1. TaNb12Sb3 (Pmmm): r2SCAN reflectance (450 nm) 56 %, reflectance (550 nm) 58 %, reflectance (633 nm) 59 %, reflectance (650 nm) 60 %
2. Sr3Ir2Ga4 (C2/m): r2SCAN reflectance (450 nm) 47 %, reflectance (550 nm) 52 %, reflectance (633 nm) 52 %, reflectance (650 nm) 51 %
3. LaRhIr2Ga4 (R-3m): r2SCAN reflectance (450 nm) 48 %, reflectance (550 nm) 49 %, reflectance (633 nm) 50 %, reflectance (650 nm) 50 %
4. Nb3N (Pnma): r2SCAN reflectance (450 nm) 56 %, reflectance (550 nm) 57 %, reflectance (633 nm) 59 %, reflectance (650 nm) 59 %
5. Sr2PdAu4Sn3 (P-4m2): r2SCAN reflectance (450 nm) 56 %, reflectance (550 nm) 57 %, reflectance (633 nm) 58 %, reflectance (650 nm) 58 %
6. La2YHfP4 (P2/m): r2SCAN reflectance (450 nm) 38 %, reflectance (550 nm) 36 %, reflectance (633 nm) 35 %, reflectance (650 nm) 34 %
7. SrPd2GaGe (P4/nmm): r2SCAN reflectance (450 nm) 51 %, reflectance (550 nm) 70 %, reflectance (633 nm) 70 %, reflectance (650 nm) 70 %
8. NbFe4Ru (F-43m): r2SCAN reflectance (450 nm) 59 %, reflectance (550 nm) 62 %, reflectance (633 nm) 59 %, reflectance (650 nm) 59 %
9. RhCu2Au (P4/mmm): r2SCAN reflectance (450 nm) 60 %, reflectance (550 nm) 65 %, reflectance (633 nm) 65 %, reflectance (650 nm) 66 %
10. LaAuGe (P63mc): r2SCAN reflectance (450 nm) 46 %, reflectance (550 nm) 44 %, reflectance (633 nm) 51 %, reflectance (650 nm) 54 %
11. Sr2Ag4ZnSn3 (P-4m2): r2SCAN reflectance (450 nm) 43 %, reflectance (550 nm) 63 %, reflectance (633 nm) 64 %, reflectance (650 nm) 65 %
12. Ba2InTeO6 (Fm-3m): r2SCAN reflectance (450 nm) 6 %, reflectance (550 nm) 6 %, reflectance (633 nm) 7 %, reflectance (650 nm) 8 %